Calculated properties

monoclinic RbKAuBi (space group No. 11) by DFT-HSE06 (remark: doubtful) => hole mass (harmonic mean over directions) 1.390 m_e
rhombohedral MgAl2GeO6 (space group No. 146) by DFT-PBEsol => hole mass (harmonic mean over directions) 2.069 m_e, shear modulus (Hill average) 125.0 GPa, Young's modulus (Hill average) 313.1 GPa, elastic constant C11 401.3 GPa, elastic constant C12 147.3 GPa
ScZnAlO4 (space group R3m) by DFT-PBEsol (remark: doubtful) => hole mass (harmonic mean over directions) 1.753 m_e
orthorhombic CaPdO3 (space group No. 63) by DFT-PBEsol (remark: doubtful) => hole mass (harmonic mean over directions) 2.121 m_e
orthorhombic Ba2TiPbO6 (space group No. 38) by DFT (LDA) => hole mass (harmonic mean over directions) 1.279 m_e
tetragonal CaTa2O6 (space group No. 123) by r2SCAN+rVV10 (remark: doubtful) => hole mass (harmonic mean over directions) 1.480 m_e
hexagonal Li2Ca2PAs (space group No. 187) by HLE16 => hole mass (harmonic mean over directions) 0.348 m_e
SrPb2Se3 (space group P-3m1) by AM05 => hole mass (harmonic mean over directions) 0.247 m_e
rhombohedral Ba3Ta2O8 (space group No. 166) by DFT-r2SCAN (remark: doubtful) => hole mass (harmonic mean over directions) 5.055 m_e
tetragonal Ba2LuO3Cl (space group No. 129) by DFT-PBEsol => hole mass (harmonic mean over directions) 1.431 m_e, shear modulus (Hill average) 36.40 GPa, Young's modulus (Hill average) 93.55 GPa, elastic constant C11 136.9 GPa, elastic constant C12 60.51 GPa
Ga2Se3S2 (space group Cm) by r2SCAN+D3(BJ) => hole mass (harmonic mean over directions) 0.375 m_e, highest zone-centre vibration of the computed cell 348.5 cm⁻¹
Ba2Ag2Bi2SeS5 (space group Pm) by SCAN+rVV10 (remark: doubtful) => hole mass (harmonic mean over directions) 1.647 m_e
monoclinic Na2Ag2Br3I (space group No. 5) by TASK => hole mass (harmonic mean over directions) 1.923 m_e
tetragonal CsNaHgO2 (space group No. 107) by TASK => hole mass (harmonic mean over directions) 1.717 m_e
K2La2SSe3 (space group P3m1) by DFT-r2SCAN (remark: doubtful) => hole mass (harmonic mean over directions) 0.858 m_e
NaBiOTe (space group P4/nmm) by DFT-r2SCAN => hole mass (harmonic mean over directions) 0.548 m_e
orthorhombic CdZn4Se3Te2 (space group No. 44) by DFT (LDA) => hole mass (harmonic mean over directions) 0.175 m_e
rhombohedral Cd6HgSe3Te4 (space group No. 160) by TASK => hole mass (harmonic mean over directions) 0.268 m_e
BaCaBiF (space group P4/nmm) by r2SCAN+SOC => hole mass (harmonic mean over directions) 0.647 m_e
monoclinic CsLiCd3O4 (space group No. 8) by DFT (LDA) => hole mass (harmonic mean over directions) 0.872 m_e
rhombohedral AsSb3STe5 (space group No. 160) by SCAN+rVV10 => hole mass (harmonic mean over directions) 0.099 m_e
orthorhombic Li2SrSnTe2Se2 (space group No. 42) by r2SCAN+D3(BJ)-ATM => hole mass (harmonic mean over directions) 0.620 m_e
orthorhombic ordered Ga0.2Al0.8As (space group No. 44) by DFT-PBEsol => hole mass (harmonic mean over directions) 0.204 m_e, shear modulus (Hill average) 40.20 GPa, Young's modulus (Hill average) 101.6 GPa, Poisson's ratio (Hill average) 0.264, Vickers hardness (empirical estimate) 6.070 GPa
cubic LiScAuAl (space group No. 216) by rev-vdW-DF2 => hole mass (harmonic mean over directions) 0.423 m_e, shear modulus (Hill average) 58.33 GPa, Young's modulus (Hill average) 145.2 GPa, elastic constant C11 138.2 GPa, elastic constant C12 72.91 GPa